Calculated properties

gaseous SeF3, name: selenium trifluoride / binary-encounter-Bethe (BEB) theory on Hartree-Fock orbitals with an ωB97M-V threshold (remark: not checked against measurements) / total ionisation cross section σ_ion for 12 eV electrons 0.0315 Å² / total ionisation cross section σ_ion for 15 eV electrons 0.178 Å² / total ionisation cross section σ_ion for 20 eV electrons 0.747 Å² / total ionisation cross section σ_ion for 30 eV electrons 2.52 Å² / total ionisation cross section σ_ion for 50 eV electrons 4.55 Å² / total ionisation cross section σ_ion for 70 eV electrons 5.42 Å²
gaseous AuCl(N2), name: chloro(dinitrogen)gold / binary-encounter-Bethe (BEB) theory on Hartree-Fock orbitals with an ωB97M-V threshold (remark: not checked against measurements; Hartree-Fock's electronic state may differ from DFT's) / total ionisation cross section σ_ion for 12 eV electrons 0.606 Å² / total ionisation cross section σ_ion for 15 eV electrons 1.83 Å² / total ionisation cross section σ_ion for 20 eV electrons 4.16 Å² / total ionisation cross section σ_ion for 30 eV electrons 7.64 Å² / total ionisation cross section σ_ion for 50 eV electrons 10.6 Å² / total ionisation cross section σ_ion for 70 eV electrons 11.4 Å²
gaseous MoF4Cl, name: chlorotetrafluoromolybdenum / binary-encounter-Bethe (BEB) theory on Hartree-Fock orbitals with an ωB97M-V threshold (remark: not checked against measurements; Hartree-Fock's electronic state may differ from DFT's) / total ionisation cross section σ_ion for 12 eV electrons 0.0814 Å² / total ionisation cross section σ_ion for 15 eV electrons 0.287 Å² / total ionisation cross section σ_ion for 20 eV electrons 1.38 Å² / total ionisation cross section σ_ion for 30 eV electrons 4.39 Å² / total ionisation cross section σ_ion for 50 eV electrons 7.65 Å² / total ionisation cross section σ_ion for 70 eV electrons 8.98 Å²
gaseous HfF4(AsH3), name: (arsine)tetrafluorohafnium / binary-encounter-Bethe (BEB) theory on Hartree-Fock orbitals with an ωB97M-V threshold (remark: not checked against measurements; Hartree-Fock's electronic state may differ from DFT's) / total ionisation cross section σ_ion for 12 eV electrons 0.0627 Å² / total ionisation cross section σ_ion for 15 eV electrons 0.418 Å² / total ionisation cross section σ_ion for 20 eV electrons 2.14 Å² / total ionisation cross section σ_ion for 30 eV electrons 5.77 Å² / total ionisation cross section σ_ion for 50 eV electrons 9.24 Å² / total ionisation cross section σ_ion for 70 eV electrons 10.5 Å²
gaseous ZrMeF3, name: trifluoro(methyl)zirconium / binary-encounter-Bethe (BEB) theory on Hartree-Fock orbitals with an ωB97M-V threshold (remark: not checked against measurements; Hartree-Fock's electronic state may differ from DFT's) / total ionisation cross section σ_ion for 12 eV electrons 0.140 Å² / total ionisation cross section σ_ion for 15 eV electrons 0.474 Å² / total ionisation cross section σ_ion for 20 eV electrons 1.79 Å² / total ionisation cross section σ_ion for 30 eV electrons 4.64 Å² / total ionisation cross section σ_ion for 50 eV electrons 7.46 Å² / total ionisation cross section σ_ion for 70 eV electrons 8.57 Å²
gaseous SnCl3(OAc), name: (acetato)trichlorotin / binary-encounter-Bethe (BEB) theory on Hartree-Fock orbitals with an ωB97M-V threshold (remark: not checked against measurements) / total ionisation cross section σ_ion for 12 eV electrons 0.112 Å² / total ionisation cross section σ_ion for 15 eV electrons 1.55 Å² / total ionisation cross section σ_ion for 20 eV electrons 5.48 Å² / total ionisation cross section σ_ion for 30 eV electrons 11.5 Å² / total ionisation cross section σ_ion for 50 eV electrons 16.8 Å² / total ionisation cross section σ_ion for 70 eV electrons 18.1 Å²
gaseous B(NCO)3, name: tris(isocyanato)borane / binary-encounter-Bethe (BEB) theory on Hartree-Fock orbitals with an ωB97M-V threshold (remark: not checked against measurements) / total ionisation cross section σ_ion for 12 eV electrons 0.0713 Å² / total ionisation cross section σ_ion for 15 eV electrons 0.781 Å² / total ionisation cross section σ_ion for 20 eV electrons 2.57 Å² / total ionisation cross section σ_ion for 30 eV electrons 6.63 Å² / total ionisation cross section σ_ion for 50 eV electrons 10.9 Å² / total ionisation cross section σ_ion for 70 eV electrons 12.5 Å²
gaseous RhOCl2, name: dichlorooxorhodium / binary-encounter-Bethe (BEB) theory on Hartree-Fock orbitals with an ωB97M-V threshold (remark: not checked against measurements; Hartree-Fock's electronic state may differ from DFT's) / total ionisation cross section σ_ion for 12 eV electrons 0.0649 Å² / total ionisation cross section σ_ion for 15 eV electrons 1.02 Å² / total ionisation cross section σ_ion for 20 eV electrons 3.36 Å² / total ionisation cross section σ_ion for 30 eV electrons 6.90 Å² / total ionisation cross section σ_ion for 50 eV electrons 10.1 Å² / total ionisation cross section σ_ion for 70 eV electrons 10.9 Å²
gaseous HfMeCl3, name: trichloro(methyl)hafnium / binary-encounter-Bethe (BEB) theory on Hartree-Fock orbitals with an ωB97M-V threshold (remark: not checked against measurements; Hartree-Fock's electronic state may differ from DFT's) / total ionisation cross section σ_ion for 12 eV electrons 0.136 Å² / total ionisation cross section σ_ion for 15 eV electrons 1.41 Å² / total ionisation cross section σ_ion for 20 eV electrons 5.41 Å² / total ionisation cross section σ_ion for 30 eV electrons 10.5 Å² / total ionisation cross section σ_ion for 50 eV electrons 14.6 Å² / total ionisation cross section σ_ion for 70 eV electrons 15.4 Å²
gaseous BCl2(OSiH3), name: dichloro(siloxy)borane / binary-encounter-Bethe (BEB) theory on Hartree-Fock orbitals with an ωB97M-V threshold (remark: not checked against measurements) / total ionisation cross section σ_ion for 12 eV electrons 0.0481 Å² / total ionisation cross section σ_ion for 15 eV electrons 1.04 Å² / total ionisation cross section σ_ion for 20 eV electrons 3.84 Å² / total ionisation cross section σ_ion for 30 eV electrons 8.07 Å² / total ionisation cross section σ_ion for 50 eV electrons 11.6 Å² / total ionisation cross section σ_ion for 70 eV electrons 12.3 Å²
gaseous Pd(O2CH)2, name: bis(formato)palladium / binary-encounter-Bethe (BEB) theory on Hartree-Fock orbitals with an ωB97M-V threshold (remark: not checked against measurements; Hartree-Fock's electronic state may differ from DFT's) / total ionisation cross section σ_ion for 12 eV electrons 0.251 Å² / total ionisation cross section σ_ion for 15 eV electrons 0.933 Å² / total ionisation cross section σ_ion for 20 eV electrons 3.01 Å² / total ionisation cross section σ_ion for 30 eV electrons 7.07 Å² / total ionisation cross section σ_ion for 50 eV electrons 11.2 Å² / total ionisation cross section σ_ion for 70 eV electrons 12.7 Å²
gaseous SiH3(OEt), name: ethoxysilane / binary-encounter-Bethe (BEB) theory on Hartree-Fock orbitals with an ωB97M-V threshold (remark: not checked against measurements) / total ionisation cross section σ_ion for 12 eV electrons 0.159 Å² / total ionisation cross section σ_ion for 15 eV electrons 0.935 Å² / total ionisation cross section σ_ion for 20 eV electrons 3.19 Å² / total ionisation cross section σ_ion for 30 eV electrons 6.84 Å² / total ionisation cross section σ_ion for 50 eV electrons 9.91 Å² / total ionisation cross section σ_ion for 70 eV electrons 10.6 Å²
gaseous NbF5(AsH3), name: (arsine)pentafluoroniobium / binary-encounter-Bethe (BEB) theory on Hartree-Fock orbitals with an ωB97M-V threshold (remark: not checked against measurements; Hartree-Fock's electronic state may differ from DFT's) / total ionisation cross section σ_ion for 12 eV electrons 0.0481 Å² / total ionisation cross section σ_ion for 15 eV electrons 0.378 Å² / total ionisation cross section σ_ion for 20 eV electrons 1.86 Å² / total ionisation cross section σ_ion for 30 eV electrons 5.74 Å² / total ionisation cross section σ_ion for 50 eV electrons 9.65 Å² / total ionisation cross section σ_ion for 70 eV electrons 11.2 Å²
gaseous ZrCl(OMe)3, name: chlorotrimethoxozirconium / binary-encounter-Bethe (BEB) theory on Hartree-Fock orbitals with an ωB97M-V threshold (remark: not checked against measurements; Hartree-Fock's electronic state may differ from DFT's) / total ionisation cross section σ_ion for 12 eV electrons 0.445 Å² / total ionisation cross section σ_ion for 15 eV electrons 2.28 Å² / total ionisation cross section σ_ion for 20 eV electrons 6.15 Å² / total ionisation cross section σ_ion for 30 eV electrons 12.4 Å² / total ionisation cross section σ_ion for 50 eV electrons 17.9 Å² / total ionisation cross section σ_ion for 70 eV electrons 19.5 Å²
gaseous InBr3(C2H4), name: tribromo(ethylene)indium / binary-encounter-Bethe (BEB) theory on Hartree-Fock orbitals with an ωB97M-V threshold (remark: not checked against measurements) / total ionisation cross section σ_ion for 12 eV electrons 1.16 Å² / total ionisation cross section σ_ion for 15 eV electrons 4.38 Å² / total ionisation cross section σ_ion for 20 eV electrons 9.33 Å² / total ionisation cross section σ_ion for 30 eV electrons 15.4 Å² / total ionisation cross section σ_ion for 50 eV electrons 19.9 Å² / total ionisation cross section σ_ion for 70 eV electrons 20.5 Å²
gaseous SnCl3Br, name: bromotrichlorotin / binary-encounter-Bethe (BEB) theory on Hartree-Fock orbitals with an ωB97M-V threshold (remark: not checked against measurements) / total ionisation cross section σ_ion for 12 eV electrons 0.154 Å² / total ionisation cross section σ_ion for 15 eV electrons 1.74 Å² / total ionisation cross section σ_ion for 20 eV electrons 5.87 Å² / total ionisation cross section σ_ion for 30 eV electrons 11.1 Å² / total ionisation cross section σ_ion for 50 eV electrons 15.1 Å² / total ionisation cross section σ_ion for 70 eV electrons 15.7 Å²